DFT results

[r2SCAN] monoclinic CaRuN3 (space group #10): width of hyperbolic range = 0.00 eV, mean interband ε2 from 800 to 2500 nm = 34
[r2SCAN] cubic TiNiPtAl (space group #216): computed band gap = 0.00 eV